DFT results

DFT (LDA) run on Zn3V in Pm-3m, (001)-plane biaxial strain: -4.5%, cell clamped out of plane finished: density of states N(E) averaged over approximately E_F ± 0.2 eV = 0.406 states/eV per atom, average Fermi velocity = 4.067 10⁵ m/s, strain-induced change in total energy = 63.63 meV per atom, avg. in-plane stress (+ = tension) = -19.64 GPa
r2SCAN+rVV10 run on PbGeMo2Te6 in R3 finished: density of states N(E) averaged over approximately E_F ± 0.2 eV = 0.419 states/eV per atom, spin polarization near E_F = 72.01 %, highest spin magnetic moment among all atomic sites = 2.288 μ_B
MS2 run on SnYPI2 in P-6m2, external pressure of 6 GPa (remark: doubtful) finished: density of states N(E) averaged over approximately E_F ± 0.2 eV = 0.133 states/eV per atom
PW91+SOC run on ordered PtGe0.25Si0.75 in Pm, biaxially strained by -1.2% in the (100) plane finished: density of states N(E) averaged over approximately E_F ± 0.2 eV = 0.255 states/eV per atom
DFT-PBEsol run on MnScBC in P4mm finished: density of states N(E) averaged over approximately E_F ± 0.2 eV = 0.707 states/eV per atom, spin polarization near E_F = 14.74 %, highest spin magnetic moment among all atomic sites = 1.167 μ_B
DFT-PBEsol run on Al2Ru in P-3m1, lattice fixed to that of CoAl2 finished: density of states N(E) averaged over approximately E_F ± 0.2 eV = 0.584 states/eV per atom, average Fermi velocity = 5.074 10⁵ m/s
DFT-PBEsol run on Sn2PbSi in Pmm2, +2.25% uniaxial strain along [010], other dimensions held finished: density of states N(E) averaged over approximately E_F ± 0.2 eV = 0.126 states/eV per atom, strain-induced change in total energy = 3.622 meV per atom, uniaxial stress (+ tensile, − compressive) = 1.569 GPa
PBE+SOC run on W2NbCN2 in P-6m2 finished: density of states N(E) averaged over approximately E_F ± 0.2 eV = 0.281 states/eV per atom
WC run on CrLaGe2 in Cmcm, +3.38% shear, axes [100] and [001] finished: density of states N(E) averaged over approximately E_F ± 0.2 eV = 0.585 states/eV per atom, spin polarization near E_F = -12.07 %, highest spin magnetic moment among all atomic sites = 3.283 μ_B
rSCAN run on Cd4CuAs3 in P-6m2 finished: density of states N(E) averaged over approximately E_F ± 0.2 eV = 0.276 states/eV per atom
DFT-PBE run on NbTiZrN3 in Imm2 finished: density of states N(E) averaged over approximately E_F ± 0.2 eV = 0.414 states/eV per atom
DFT-PBEsol run on MgTaO3 in Pm-3m finished: density of states N(E) averaged over approximately E_F ± 0.2 eV = 0.283 states/eV per atom, arithmetic mean of the Voigt and Reuss shear moduli = 45.73 GPa, isotropic Young's modulus in the Voigt–Reuss–Hill (VRH) scheme = 127.8 GPa, elastic stiffness coefficient c11 = 419.5 GPa, elastic stiffness coefficient c12 = 102.4 GPa, elastic stiffness coefficient c44 = 12.85 GPa
DFT (LDA) run on ZrTaS4 in P-6m2, lattice fixed to that of TaMoS4 finished: density of states N(E) averaged over approximately E_F ± 0.2 eV = 0.438 states/eV per atom
DFT (LDA) run on Cr3Si4As2 in C222 finished: density of states N(E) averaged over approximately E_F ± 0.2 eV = 0.729 states/eV per atom, spin polarization near E_F = 30.32 %, highest spin magnetic moment among all atomic sites = 0.728 μ_B
DFT-PBEsol run on ordered Ta0.5Nb0.5N in C2/m, biaxially strained by +3% in the (001) plane finished: density of states N(E) averaged over approximately E_F ± 0.2 eV = 0.193 states/eV per atom, strain-induced change in total energy = 37.54 meV per atom, avg. in-plane stress (+ = tension) = 18.62 GPa
DFT-PBE run on Ti5Ni4Pt in P4/mmm, lattice fixed to that of PtNi4Al5 finished: density of states N(E) averaged over approximately E_F ± 0.2 eV = 1.278 states/eV per atom
DFT-PBEsol run on MnAgSi in F-43m finished: density of states N(E) averaged over approximately E_F ± 0.2 eV = 0.237 states/eV per atom, average Fermi velocity = 8.811 10⁵ m/s, spin polarization near E_F = 66.28 %, highest spin magnetic moment among all atomic sites = 3.776 μ_B
rSCAN run on AgW2 in P-3m1 finished: density of states N(E) averaged over approximately E_F ± 0.2 eV = 0.734 states/eV per atom, average Fermi velocity = 4.352 10⁵ m/s
BLYP run on HfZrN2 in C2/m, +3% uniaxial strain along [001] finished: density of states N(E) averaged over approximately E_F ± 0.2 eV = 0.255 states/eV per atom
DFT (r2SCAN) run on ordered PtS0.5Te0.5, free-standing 2D crystal, uniaxial Δa/a_0 = -1%, with a the shortest lattice vector finished: density of states N(E) averaged over approximately E_F ± 0.2 eV = 0.521 states/eV per atom
revTPSS run on YSb2 in P6/mmm (remark: doubtful) finished: density of states N(E) averaged over approximately E_F ± 0.2 eV = 0.763 states/eV per atom, average Fermi velocity = 5.943 10⁵ m/s
RPBE run on Ge2SbGaTe5 in P3m1, biaxially strained by +1.2% in the (0001) plane (remark: doubtful) finished: density of states N(E) averaged over approximately E_F ± 0.2 eV = 0.220 states/eV per atom
DFT (r2SCAN) run on NiPt2Rh in P3m1 finished: density of states N(E) averaged over approximately E_F ± 0.2 eV = 1.108 states/eV per atom, average Fermi velocity = 3.576 10⁵ m/s, spin polarization near E_F = -38.72 %, highest spin magnetic moment among all atomic sites = 1.127 μ_B
DFT-PBE run on hexagonal tantalum diboride, external pressure of 2 GPa finished: density of states N(E) averaged over approximately E_F ± 0.2 eV = 0.351 states/eV per atom, average Fermi velocity = 8.531 10⁵ m/s, free-carrier plasma energy averaged over all directions = 9.083 eV, Drude plasma frequency for light polarized in the basal plane = 8.947 eV, Drude ħω_p (c-axis component) = 9.349 eV, mean ρ_0 × λ over crystal directions = 5.788 10⁻¹⁶ Ω m²